DFT results

transition-state theory on HSE06-D3(BJ)//r2SCAN+rVV10 gives the reaction GeH3CH3(g) → GeH2CH3* + H* (dissociative adsorption) at two bonded surface atoms (bare Si and bare Si) on otherwise hydrogen-terminated Si(110) surface (1.25 nm² simulation cell) (remark: r2SCAN+rVV10 missed its lab check on barriers) a log10(k/s⁻¹) from the adsorbed state at 800 °C of 10.6 and a log10(k/s⁻¹) from the adsorbed state at 1000 °C of 10.9.